DFT results

Formula; Space group; Functional; Calculated E_gap [eV]
RuCo6; C2/m; PBEsol; 0.0
Ga2Al3As4Sb; R3m; PBEsol; 0.0